DFT results

We ran r²SCANh on Zn5S2Te3 (Imm2, No. 44) and found that its calculated smallest direct gap is 1.919 eV.

We ran GW (G0W0 from HSE06) on InPS3Se (P1) (+1.5% uniaxial strain along [001]) and found that its calculated smallest direct gap is 3.953 eV.

When MgZrN2 (I41/amd, No. 141) (-3% biaxial strain in the (001) plane) is calculated with revM11, the calculated smallest direct gap is 6.891 eV.

When LiCa2AgBr6 (R3, No. 146) is calculated with hybrid DFT (HSE06), the calculated smallest direct gap is 4.641 eV.

When CsH (R3m, No. 160) is calculated with WC, the calculated smallest direct gap is 2.367 eV. In the lab, CsH (Fm-3m) shows a band gap of 4.4 eV (at zero pressure).

We ran hybrid DFT (HSE06) on Mg2Zn2SSe3 (R3m, No. 160) and found that its calculated smallest direct gap is 2.738 eV.

We ran DD-r²SCANH on La3Tl3S3TeSe2 (Cm) (+1.8% shear strain between [100] and [010]) and found that its calculated smallest direct gap is 2.837 eV.

We ran hybrid DFT (HSE06) on Li2AgPS4 (I-42m, No. 121) and found that its calculated smallest direct gap is 3.788 eV and its hole mass (harmonic mean over directions) is 1.015 m_e.

When Ga3Al2P4As (R3m, No. 160) is calculated with optB88-vdW, the calculated smallest direct gap is 1.607 eV.

When BaSrTe2 (R3m, No. 160) is calculated with DFT (r2SCAN), the calculated smallest direct gap is 2.599 eV.

We ran hybrid DFT (HSE06) on SrCaNI (P-3m1, No. 164) (-1% biaxial strain in the (0001) plane) and found that its calculated smallest direct gap is 3.118 eV.

We ran hybrid DFT (HSE06) on TiAuIn (F-43m, No. 216) and found that its calculated smallest direct gap is 1.162 eV.